Task: estimate the DFT-r2SCAN result for Ag10 Al2 La1 (Fmmm).
Answer: density ρ 8.71 g cm⁻³, decomposition energy (negative if stable) 34 meV per atom, atomization energy per atom 3.19 eV atom⁻¹ and total density of states (TDOS) at EF 0.41 per eV per atom

Task: estimate the DFT-PBEsol result for HgBi2 (P-3m1).
Answer: density ρ 11.11 g cm⁻³, decomposition energy (negative if stable) 45 meV per atom and total density of states (TDOS) at EF 0.38 per eV per atom